DFT results

1. oxygen-vacancy–hydrogen complex near the interface of an amorphous HfO$_{2}$ film on amorphous Al$_{2}$O$_{3}$, distance from interface 1 into the amorphous Al$_{2}$O$_{3}$: 0.1 Å: HSE06 hybrid DFT (remark: one site in one model; a lower structure may be missing; the passivant doesn't stay bonded at the defect; binding against interstitial H probably comes from the glass's unlike sites, not an attraction; its depth differs with its charge; not checked against measurements) binding energy (positive if bound) relative to interstitial H 4.6 Å into the amorphous Al$_{2}$O$_{3}$, Fermi level at mid-gap of amorphous HfO$_{2}$ 0.47 eV